Simulation summary

dissociation of adsorbed Si2H6 into 2 adsorbed SiH3 on Mo(110) at an O precoverage of 10.7 nm⁻², surface cell area 1.12 nm² by r2SCAN+rVV10//rev-vdW-DF2 (remark: the same calculation in rev-vdW-DF2 missed its lab check on clean surfaces' barriers; the layer has a lower arrangement that the search missed; the layer rearranges into a higher form than its reference, and a lower one may exist) => energy of the activated complex relative to the reactant in the gas phase -0.68 eV
formation of C* and O* from CO* on Ru(10-15) already covered by 8.9 CO per nm², surface cell area 1.35 nm² by rev-vdW-DF2 (remark: this method missed its lab check on clean surfaces' barriers; the layer rearranges into a higher form than its reference, and a lower one may exist; the search may have missed a lower arrangement of the layer; any barrier to entering the layer is left out) => energy of the activated complex relative to the reactant in the gas phase -0.63 eV